Simulation summary

1. Ga2O3 (amorphous), O atom (bonded to 3 Ga at 1.88 to 2.02 Å), sample 1, generated by quenching, no defect introduced: r2SCAN with semicore states (remark: such values missed their lab check; a learned potential made the glass) NQCC C_Q for ¹⁷O 4.56 MHz
2. Ni at the Σ9 (221)[1-10] symmetric tilt grain boundary in fcc Ag, one solute atom per 0.76 nm²: r²SCAN (remark: not checked against measurements) FS segregation energy with the solute in its most stable site on either fracture surface, substitutional site in bulk Ag as zero (negative = bound) 0.01 eV
3. an O vacancy with added S near the interface of amorphous HfO2 on amorphous In2O3, 0.6 Å into the amorphous In2O3 from interface 1: HSE (remark: one site in one model; a lower structure may be missing; the passivant doesn't stay bonded at the defect; not checked against measurements) passivation reaction energy (negative if exothermic) exchanging atoms with orthorhombic S8 (Fermi level at mid-gap of amorphous In2O3) -0.92 eV, passivation reaction energy (negative if exothermic) from H2S, releasing H2, Fermi level at mid-gap of amorphous In2O3 -0.49 eV
4. wurtzite CoO(0001) with 5.7 bridging OH per nm² (a model of cobalt's native oxide), bis(ethylcyclopentadienyl)ruthenium adsorbed on a full inhibitor layer of butanethiol (bound by BuSH + OH* → C4H9S* + H2O; 5.7 per nm²), 1.40 nm² cell, gas at 10 Pa: transition-state theory on optB88-vdW//r2SCAN+rVV10 (remark: not checked against measurements; this method nearly closes the oxide's gap; with estimated vibrations) log10 of the fractional coverage of physisorbed or chemisorbed intact molecules in equilibrium with the gas at 250 °C, not counting reactions -8.5